First-principles data

## rubidium copper oxide Rb$_{3}$CuO$_{2}$ in P2$_{1}$/c, monoclinic, n-type conduction
HSE06 + SOC results
thermoelectric power (TEP) at 600 K with doping of 1e+21 per cubic centimetre: -40 uV/K

## gallium titanium iodide GaTiI$_{4}$ in C2/m, monoclinic
r2SCAN+U+rVV10 shifted to the HSE06 gap results
n(589 nm): 1.97

## CsVS3 in P-1
r2SCAN+rVV10 shifted to the HSE06 gap results
long-wavelength refractive index: 2.57
ion-clamped dielectric constant: 6.71
n(589 nm): 2.68
Δn (long-wavelength limit): 0.683
birefringence at a wavelength of 589 nm: 0.634
direct absorption onset at α = 1 μm⁻¹: 1.63 eV

## niobium iridium nitride Nb$_{3}$IrN in Cmcm, orthorhombic
r2SCAN meta-GGA results
principal EFG component V$_{zz}$ at the Ir site: 28.4 ×10²¹ V/m²
EFG asymmetry parameter η at the Ir site: 0.62
absolute value of the nuclear quadrupole coupling constant of iridium: 560 MHz
max. NQR freq. (Ir): 297 MHz

## lanthanum cadmium aluminum sulfide La$_{3}$CdAlS$_{7}$ in P6$_{3}$, hexagonal
r2SCAN meta-GGA results
NLO coefficient d$_{powder}$: 0.77 pm/V
largest nonlinear optical coefficient d with fundamental and second harmonic polarised in the same direction: 0.92 pm/V

## RbAu(SO4)2 in P-1, at 300 K
r2SCAN meta-GGA results
phonon thermal diffusivity D$_{ph}$: 0.69 mm²/s
heat-capacity-weighted mean anharmonic linewidth relative to frequency (%): 2.7

## La3NiAl2O9 in P-3m1
r2SCAN meta-GGA results
magnon stiffness constant D: 428 meV Å²
exchange stiffness A: 1.0 pJ/m

## magnesium mercury chloride Mg$_{3}$HgCl$_{8}$ in R-3m, rhombohedral
r2SCAN+rVV10 results
principal EFG component V$_{zz}$ at the Hg site: 5.41 ×10²¹ V/m²
EFG asymmetry parameter η at the Hg site: 0.01